Computed values

Q: What does PBEsol+U+SOC give for RhYH$_{6}$ (space group R$\bar{3}$m, No. 166)?
A: The calculated lowest direct bandgap is 1.732 eV.

Q: What does AM05 give for B$_{2}$NP (space group P$\bar{4}$m2, No. 115) (at 4 GPa)?
A: The calculated lowest direct bandgap is 0.278 eV.

Q: What does r²SCAN give for beta-tungsten disilicide (+2% biaxial strain in the (10-10) plane, other dimensions held)?
A: The calculated lowest direct bandgap is 0.734 eV.

Task: estimate the HSE result for In4As2PSb (space group I-4) (+1% biaxial strain in the (001) plane).
Answer: calculated lowest direct bandgap 0.386 eV, E(ε) − E(0) 1.385 meV/atom and mean in-plane stress (negative in compression) 0.776 GPa

Task: estimate the HSE result for Pb$_{2}$Cd$_{3}$STe$_{4}$ (space group R3m, No. 160) (on the lattice of Cd3Hg2STe4).
Answer: calculated lowest direct bandgap 1.359 eV

Task: estimate the BEEF-vdW result for ordered In$_{0.2}$Al$_{0.8}$P$_{0.8}$Sb$_{0.2}$ (space group R3m, No. 160).
Answer: calculated lowest direct bandgap 0.647 eV

Task: estimate the HSE result for ordered RbSi$_{0.5}$Ge$_{0.5}$H$_{3}$ (space group Pm, No. 6).
Answer: calculated lowest direct bandgap 3.228 eV

Task: estimate the DD-RSH-CAM result for AuCsS (space group Cmcm, No. 63).
Answer: calculated lowest direct bandgap 3.902 eV

As measured, Al2S3 (P61) has a band gap of 4.1 eV.
Task: estimate the HSE result for aluminium sulfide (space group I4$_{1}$md, No. 109).
Answer: calculated lowest direct bandgap 4.253 eV

Q: What does TASK give for GaZn$_{2}$LiO$_{4}$ (space group I$\bar{4}$2m, No. 121)?
A: The calculated lowest direct bandgap is 3.363 eV.

Q: What does DD-r2SCANH give for Ga$_{2}$GeS (space group I$\bar{4}$2d, No. 122)?
A: The calculated lowest direct bandgap is 1.617 eV.

Q: What does HSE12 give for CdHgSTe (space group Cm) (+1.2% shear strain between [010] and [001])?
A: The calculated lowest direct bandgap is 0.910 eV, the E(ε) − E(0) is 0.249 meV/atom and the τ is 0.221 GPa.

Q: What does HSE06+D3 give for Au$_{2}$SiS$_{3}$ (space group Cmc2$_{1}$, No. 36)?
A: The calculated lowest direct bandgap is 2.630 eV.

Q: What does HSE give for zinc hexafluorostannate (space group R$\bar{3}$, No. 148) (+1.5% biaxial strain in the (0001) plane)?
A: The calculated lowest direct bandgap is 6.342 eV.

Q: What does HSE give for InCa$_{2}$KBr$_{6}$ (space group R3, No. 146)?
A: The calculated lowest direct bandgap is 4.408 eV.

Experiment gives InP (cubic (-43m), F-43m) a band gap of 1.35 eV.
Task: estimate the GGA-PBEsol result for indium phosphide (space group P4$_{2}$/mnm, No. 136).
Answer: calculated lowest direct bandgap 0.712 eV